DFT results

Sn2ZnO3 (Pmmn), sheet, 1 layer | optB86b-vdW | ionization energy 5.42 eV
Pd3Au3Cu2 (100) surface (#71), 3.9 Å thick | PET-MAD-S 1.6 (machine-learned potential) | surface energy 1.54 J/m²
BeZnSe2 (Pmn21), (110) surface, 10.2 Å film | HSE06 | calculated smallest direct gap 2.618 eV
ordered Sr0.75Ca0.25O (#221), neutral Ca-on-Sr antisite, 32-atom cell, μ_i = μ_i(pure element) | PBEsol | formation energy -0.38 eV
TaMo5 (#164) | PBEsol | bulk modulus 268 GPa
Pd7Cu4Ga (10-10) surface (#164), 7.3 Å thick | HISS (remark: doubtful) | density of states within about 0.2 eV of the Fermi level 0.275 states/eV per atom
La2PtGa (#11) | r2SCAN | lattice constant a 6.145 Å | lattice constant b 4.401 Å | lattice constant c 8.515 Å | density 8.388 g/cm³ | mean distance to the nearest neighbour 2.942 Å | β of the conventional cell 111.1 °
CaZn2GaAl (Imm2), (100) surface, 10.2 Å film | r2SCAN+rVV10 (remark: doubtful) | density of states within about 0.2 eV of the Fermi level 0.366 states/eV per atom
SrPtIn, film, in (001) orientation,, film thickness ~14 Å, plane indexed on the ordered lattice, Ni replacing the outermost Pt atoms | PBEsol | work function 3.42 eV
VSbO5 (C2/c) | HSE06 | calculated widest gap near the Fermi level 3.490 eV | calculated gap between filled and empty levels 3.490 eV
Sr2Ru3O8 (110) surface (#12), 10.8 Å thick | MACE-MPA-0 (machine-learned potential) | surface energy 0.82 J/m²
HfPtNi4 (F-43m), neutral Ni vacancy, 24-atom cell, from the pure elements | rMS-RPBEl (remark: doubtful: it includes the strain energy of another functional's geometry) | formation energy 1.62 eV
ordered Hf0.75Ti0.25S0.5Se1.5 (#12), isolated sheet, 2L | rVV10 | electron affinity 5.47 eV
CoCu4Al5 (010) surface (#12), 4.0 Å thick | PET-OMat-S (machine-learned potential) | surface energy 1.39 J/m²
YFeCo3B (#191), substitutional Al on the B site, 1 of 6 replaced | PBEsol | density of states within about 0.4 eV of the Fermi level 0.944 states/eV per atom | spin polarisation near the Fermi level -29.12 % | net spin moment of the cell 25.66 μB | largest spin moment on one atom 2.571 μB
Cr2Pt6B, film, in (111) orientation,, film thickness ~14 Å, plane indexed on the ordered lattice, Mo replacing the outermost Cr atoms | HSE06 | calculated band gap 0.00 eV